Calculated properties

formula, space group, method, average nearest-neighbor distance around Sm (CN = 9) [Å]
samarium disulfide, "P21/c, no. 14", DFT (PBEsol), 2.905